First-principles data

HSE06-D3(BJ)//r²SCAN+rVV10 predicts that the etch step (*Ge)GeF3 + HF(g) + H2O(g) → *GeH + GeF4(g) + H2O(g) (HF breaking the last Ge-Ge back bond, with H2O as the proton's relay; once the site has reacted with 2 HF) on H-covered Ge(111) with one adatom bound to each topmost Ge (supercell cross-section 1.25 nm²) (remark: not checked against measurements; may include the relief of strain in an etched pit; other bonds change too) has a reaction energy (from the separated reactants to the adsorbed products, before desorption) of 0.52 eV.

optB88-vdW//rev-vdW-DF2 gives the reaction HCOOH* → CHOH* + O* on Ru(10-15) precovered with 8.9 O per nm² (1.35 nm² cell) (remark: not checked against measurements; the layer rearranges into a higher form than its reference, and a lower one may exist; the search may have missed a lower arrangement of the layer) a reaction energy (each species adsorbed separately) of 0.84 eV.